{"compound": "Pb4S2SeTe", "space_group": "P2/m", "system": "-1% biaxial strain in the (001) plane", "method": "PBE", "largest Pb–ligand distance in the first coordination shell [Å]": 3.199, "strain along the (001) plane normal [%]": 1.039}
{"compound": "orthorhombic Mn₂ZnS₃", "space_group": "Immm", "system": "+4.5% strain along [001], no Poisson relaxation", "method": "HSEsol", "remark": "not the ground state", "largest local spin magnetic moment μ_spin [μ_B]": 4.381}